DFT results

[r²SCAN+D3(BJ)] CAl4Cl6O in R3m: CBM effective mass = 1.48 m₀
[BLYP+D3(BJ)] monoclinic C8H8N2O2 in C2/c, No. 15, at 1.5 GPa: calculated band gap = 2.39 eV
[BEEF-vdW] triclinic Ba4Cu2Au in P1, No. 1, P1-ordered: calculated band gap = 0.00 eV
[HSE] rhombohedral MgV2TaO6 in R3, No. 146: largest local magnetic moment (spin contribution) = 2.470 Bohr magnetons
[GGA-PBEsol] monoclinic Mg2TaN3 in C2/m, No. 12 (remark: without LO-TO splitting): highest phonon wavenumber at q = 0 (without LO–TO splitting) = 713 cm⁻¹
[TM] orthorhombic SO2 in Aea2, No. 41: reciprocal of the direction-averaged inverse hole effective mass = 2.183 m₀
[GGA-PBEsol] tetragonal CsRbK2Sr4Bi4 in I4mm, No. 107, under biaxial strain of +0.8% in the (001) plane: photon energy at which the absorption coefficient reaches 10 μm⁻¹ = 1.684 eV, power reflection coefficient at 589 nm = 36.62 %, n at 589 nm = 3.732, 589 nm extinction coefficient = 1.078, n at 193 nm = 0.730, 193 nm extinction coefficient = 0.974
[r²SCAN+D3(BJ)] VB2F8 in C2/m: formation enthalpy = -2.98 eV/atom
[revTPSS] hexagonal Ru2B3 in P6_3/mmc, No. 194: density of states within about 0.2 eV of the Fermi energy = 0.203 states/eV per atom
[r²SCAN] orthorhombic SnGe in Amm2, No. 38: atomic volume = 23.2 Å^3/atom
[GGA-PBEsol] monoclinic Cu2InAlO4 in P2/m, No. 10, at 3 GPa: longest O–X distance (X = first-shell neighbor) = 2.174 Å, volumetric change = -1.939 %
[GGA-PBEsol] tetragonal TaAu5 in P4/mmm, No. 123, -0.75% uniaxial deformation along [100]: atomic volume = 17.2 Å^3/atom